Computed values

At the r2SCAN+rVV10 level, a nanosheet of titanium oxybromide (Pmmn, no. 59) (1-layer) shows a DOS within ~0.2 eV of E_F of 0.560 states/eV per atom. At the DFT-LDA level, dinickel boride(100) (I4/mcm, no. 140) (9.8 Å thick layer) shows a specific surface energy of 3.4 J/m2. At the DFT (PBEsol) level, a (110)-oriented film of cesium iodide (thickness ≈ 10 Å, Tl substituted for the outermost Cs) shows an electron affinity (EA) of 3.9 eV. At the MACE-MPA-0 (machine-learned potential) level, PbSe5Sn4(100) (I4/mmm, no. 139) (8.5 Å thick layer) shows a specific surface energy of 0.2 J/m2. According to DFT (PBE), Fe2NiW2 (Cmmm, no. 65) (remark: doubtful: it includes the strain energy of another functional's geometry) has a heat of formation of 0.1 eV/atom. According to r2SCAN meta-GGA, Cs2MnTe2 (C2/c, no. 15) has a unit-cell parameter a of 10.75 Å, a b of 15.41 Å and a lattice constant c of 7.162 Å. According to DFT (PBE), TaMo3Ge4Si4 (I4mm) (remark: doubtful) has a mixing energy relative to TaGeSi and MoGeSi in the I4mm structure of 13.18 meV per atom. At the DFT (PBE) level, distrontium cuprate(100) (Immm, no. 71) (5.3 Å thick layer) shows a mean nearest-neighbour (NN) spacing of 2.086 Å, a film thickness t from the outermost nuclear positions of 3.738 Å and a minimum interatomic distance of 1.971 Å. At the PBE+D3(BJ) level, a neutral Se-on-S antisite in InGa3Se3S (P3m1) (32-atom cell, from the pure elements) shows a formation enthalpy of 0.2 eV. At the DFT (PBE) level, CNTi2 (P-3m1, no. 164) shows a unit-cell parameter a of 2.990 Å, a lattice constant c of 5.138 Å, a ρ of 5.084 g/cm^3, a mean nearest-neighbour (NN) spacing of 2.146 Å and a minimum interatomic distance of 2.141 Å. At the DFT (PBE) level, Al2As5Ga2In (R3m, no. 160) shows an atomic volume of 25 Å^3/atom. At the DFT (PBE) level, GaAlIn2O6 (Pm) shows a reciprocal of the direction-averaged inverse hole effective mass of 1.595 m_e. At the PET-OMat-S (machine-learned potential) level, Br3ClH4Sr4 (I4mm, no. 107) shows a Voigt–Reuss–Hill shear modulus of 18.75 GPa, an E_VRH of 46.57 GPa, a largest normal-mode wavenumber at the simulation cell's Brillouin-zone center of 942.0 cm-1, a mixing energy relative to SrHBr and SrHCl in the P4/nmm structure of 4.092 meV per atom, a ν (Hill average) of 0.242 and an isotropic aggregate V_P of 3.716 km s⁻¹. According to DFT (PBEsol), rock-salt tin monoselenide has a unit-cell parameter a of 5.947 Å, a ρ of 6.242 g/cm^3, a mean nearest-neighbour (NN) spacing of 2.974 Å and a minimum interatomic distance of 2.974 Å. When it is measured, a = 6.02 Å (cF8). When SnSe (orthorhombic, Pnma) is measured, the density is 6.179 g/cm³ (300 K). According to DFT (PBE), ordered Hf0.5Zr0.5O2(010) (Pc, no. 7) (5.1 Å thick layer) has a calculated band-gap energy of 3.4 eV. At the DFT (PBE) level, a sheet of PdPtTe2S2 shows an ionization potential of 4.9 eV.